Q: What does DFT (r2SCAN) give for H solute at the Σ19 (116)/[1$\bar{1}$0] symmetrical tilt grain boundary of bcc Mo (0.61 nm² per solute atom) (remark: this method missed its lab check)?
A: The segregation energy from an interstitial site in bulk Mo (negative if bound) (most stable site) is -0.98 eV.